When an O atom (bonded to 1 In and 2 Ga at 1.83 to 2.11 Å) in amorphous In-Ga oxide (In:Ga = 1:1) (defect-free, quenched sample 4) is calculated with HSE06 on r2SCAN geometries (remark: such values missed their lab check; a learned potential made the glass), the C_Q(¹⁷O) is 3.15 MHz.
When gaseous Cu(acac)(PF3) (name: (acetylacetonato)(trifluorophosphine)copper) is calculated with ωB97M-V//ωB97X-D3(BJ), the P 3p AO contribution to the excess-electron MO (optimized anion) is 62 %, the F 2p AO contribution to the excess-electron MO (optimized anion) is 21 %, the Cu 3d AO contribution to the excess-electron MO (optimized anion) is 6 %, the proportion of the additional electron's orbital in the relaxed negative ion not described by the free atoms' occupied shells is 5 % and the rms radius of the anion orbital holding the extra electron after geometry relaxation is 1.7 Å.
We ran HSE06 on r2SCAN geometries on the (110) APB in InAs in F-43m (after sliding sideways from the ideal structure, under 3% tensile strain along the plane's normal, counting the work against that constant stress, repeated every 31 Å) (remark: not checked against measurements; the cell has little or no gap) and found that its computed band gap of the unfaulted crystal is 0.127 eV.
When initially clean InP(110) after adsorption of 4.1 Cl atoms per nm² (1.47 nm² cell) is calculated with HSE06//r2SCAN+rVV10 (remark: a rebuilt layer, which a real surface needn't reach; r2SCAN+rVV10 missed its lab check on level shifts), the VBM of the upper half of the slab vs. vacuum is -6.94 eV and the lowest empty level of the top half of the slab, measured from vacuum is -5.14 eV.
We ran r2SCAN on r2SCAN+rVV10 geometries on a Si atom (bonded to 4 Cl, and to N of the surface) of intact adsorbed SiCl4 on bare β-Si3N4(0001) (coverage 0.67 per nm²) (remark: the surface is metastable, as it has a lower form; at best metastable, as a reacted form is lower; less sure, as electrons probably drifted into a level that the hole pulls down) and found that its Q_Bader of Si (final state, incl. core-hole charge) is 2.08 e and its gain in QTAIM electron population of the adsorbate due to the core hole (exaggerates the charge transfer) is 0.65.
When wurtzite-type GaN with zinc substituted on 16.7% and tin on 16.7% of the cation sites (stress-free, one quasi-random Ga32Zn8Sn8N48 cell) is calculated with r2SCAN+rVV10, the average Bader charge of Ga is 1.66 e, the average Bader charge of Zn is 1.12 e, the average Bader charge of Sn is 2.03 e and the average Bader charge of N is -1.63 e.
When an O atom (bonded to 1 H at 0.99 Å, 1 Ga at 1.96 Å and 1 Zn at 2.21 Å; bonded to the added H; 4.0 Å into the amorphous InGa3Zn2O8 from the interface) at W on Ga's site with added H (charge +3; spin moment 1 μB; 2.7 Å into the amorphous InGa3Zn2O8 from the interface) in a stack of amorphous Al2O3/amorphous InGa3Zn2O8 heterostructure is calculated with PBEsol ΔSCF on HSE06 geometries (remark: atoms' shifts narrowly missed their lab check; one small model of the interface; includes a wider rearrangement of the stack; a lower structure may be missing), the initial-state component of the O 1s CLS vs. the same atom in the defect-free cell is 1.44 eV and the O 1s chemical shift due to final-state effects, relative to the same atom in the defect-free system is 0.51 eV.
When the reaction Si(OH)3-OAl(OH)2(H2O) + H3PO4 (aqueous Si–O cleavage, Al silicate cluster model) (3 further explicit waters, etchant at 1 mol/L, associative path) is calculated with PBE0-D3(BJ)/SMD//B3LYP-D4 (remark: this method missed its lab check; the metal has fewer neighbors than in many solids, so may react far more easily than its film; the metal may hold too few waters; forms with a further bridge, which can be much lower, were left out), the overall free-energy barrier ΔG‡ (25 °C, largest climb from the reactants or any earlier minimum) is 60.8 kJ/mol and the log10 k (Eyring, per bond, k in s⁻¹, 25 °C, 1 M etchant) is 2.1.
When outward diffusion of C at the Ru/Si-terminated CsCl-type RuSi(110) surface (1.4 C atoms/nm², from its most stable site 2.15 to 4.3 Å deep to that up to 2.15 Å deep) is calculated with RPBE + harmonic transition-state theory on rescaled rev-vdW-DF2 geometries and vibrations (remark: not checked against measurements), the decimal logarithm of the rate constant k in reciprocal seconds at 200 °C is -6.1, the decimal logarithm of the rate constant k in reciprocal seconds at 300 °C is -2.8 and the decimal logarithm of the rate constant k in reciprocal seconds at 400 °C is -0.4.
When the reaction RhF6* → RhF5* + F* on Rh(111) is calculated with RPBE//rev-vdW-DF2, the ETS − EIS, with the adsorbed reactant as initial state is 0.77 eV and the ETS − E(gas-phase reactant) is -2.29 eV.
We ran HSE06 on r2SCAN geometries on an O atom (bonded to 3 In and 1 Ga; 2.91 Å from the defect) at an O vacancy (charge +2; the missing O was bonded to 2 In and 2 Zn; nearest metals In at 2.2 Å, In at 2.4 Å, Zn at 2.7 Å, Zn at 2.9 Å and Zn at 3.1 Å) in amorphous InGaZnO4 generated with a cooling rate of 270 K/ps (remark: such values missed their lab check; a learned potential made the glass) and found that its C_Q(¹⁷O) is -3.07 MHz.
We ran scalar-relativistic r2SCAN on an isolated pair of neutral P and Cs atoms (lowest electronic state found, spin-unrestricted) and found that its total spin squared ⟨S²⟩ at an interatomic distance of 0.6 Å is 2.01, its total spin squared ⟨S²⟩ at an interatomic distance of 0.7 Å is 6.01, its total spin squared ⟨S²⟩ at an interatomic distance of 0.8 Å is 6.02, its total spin squared ⟨S²⟩ at an interatomic distance of 0.9 Å is 6.02, its total spin squared ⟨S²⟩ at an interatomic distance of 1 Å is 6.02 and its total spin squared ⟨S²⟩ at an interatomic distance of 1.1 Å is 0.00.